DFT results

| Formula | Case | Theory | Remark | E_v(minority spin) − E_v(majority spin) [eV] |
|---|---|---|---|---|
| 2H-MoTe2 (P63/mmc) with 12.5% of the Mo atoms replaced by Nb (1.6×10²¹ cm⁻³) | bulk layered crystal, periodic array of neutral dopants, at the undoped r2SCAN+rVV10 lattice, no spin-orbit coupling | LAK on r2SCAN+rVV10 geometries | not checked against measurements | 0.097 |